hybrid DFT (HSE06) predicts that an interstitial Ca atom in Si (minimum-energy configuration at every charge state) (remark: the spin is unsure) has a (+1/0) charge transition level above the VBM at -1.5% hydrostatic volume change of 1.107 eV and a (+1/0) charge transition level above the VBM at +1.5% hydrostatic volume change of 1.161 eV.

optB88-vdW//r2SCAN+rVV10 predicts that the reaction [CO2]H* + RuO4 → [CO2]ORuO2(OH)* at a full inhibitor layer of HCOOH (bound by HCOOH → CHO2* + ½ H2; 5.6 per nm²) on bare TiN(100) (1.78 nm² cell) (remark: not checked against measurements; its electronic state is in doubt) has a ΔETS (vs. separated reactants) of -0.23 eV and an E(adsorbed products) − E(separated reactants) of -2.06 eV.